Simulation summary

## 180° domain wall on the (10-10) plane in wurtzite Al<sub>0.926</sub>Ca<sub>0.037</sub>Hf<sub>0.037</sub>N, the zigzag inversion boundary IDB*, one random arrangement of 216 sites
r2SCAN+rVV10 results
l<sub>av</sub>(Al), domain interior: 1.898 angstrom
l<sub>av</sub>(Ca), domain interior: 2.217 angstrom
l<sub>av</sub>(Hf), domain interior: 2.032 angstrom
⟨d(Al)⟩ at the DW: 1.892 angstrom
⟨d(Ca)⟩ at the DW: 2.237 angstrom
⟨d(Hf)⟩ at the DW: 2.030 angstrom

## Al-doped rutile TiO<sub>2</sub> with 1 Al replacing Ti and 1 interstitial H per 8 formula units, lowest arrangement found, (110) film at -2% biaxial strain, space group P1
r2SCAN+rVV10 results
remark: not checked against measurements
average Al bond length: 1.895 angstrom
minimum Al bond distance d<sub>min</sub>: 1.875 angstrom
effective co-ordination number of aluminum: 6
largest Al displacement magnitude u<sub>max</sub> from ideal positions: 0.01 angstrom
average Ti bond length: 1.922 angstrom
minimum Ti bond distance d<sub>min</sub>: 1.795 angstrom

## 180° domain wall on the (10-10) plane in wurtzite Al<sub>0.917</sub>Ga<sub>0.083</sub>N, the zigzag inversion boundary IDB*, one random arrangement of 216 sites
r2SCAN+rVV10 results
l<sub>av</sub>(Al), domain interior: 1.889 angstrom
l<sub>av</sub>(Ga), domain interior: 1.942 angstrom
⟨d(Al)⟩ at the DW: 1.883 angstrom
⟨d(Ga)⟩ at the DW: 1.939 angstrom

## 180° domain wall on the (10-10) plane in wurtzite Al<sub>0.583</sub>Lu<sub>0.417</sub>N, the zigzag inversion boundary IDB*, one random arrangement of 216 sites
r2SCAN+rVV10 results
l<sub>av</sub>(Al), domain interior: 1.929 angstrom
l<sub>av</sub>(Lu), domain interior: 2.200 angstrom
⟨d(Al)⟩ at the DW: 1.922 angstrom
⟨d(Lu)⟩ at the DW: 2.191 angstrom